r2SCAN gives NiO [R-3m, rhombohedral] a largest local magnetic moment (spin contribution) of 1.589 μ_B. Experimentally, it has an ordered moment of 2 μB (rhombohedral, for Ni, neutron diffraction). r2SCAN gives NaFeTi2F11 [C2/m, monoclinic] a largest local magnetic moment (spin contribution) of 3.790 μ_B.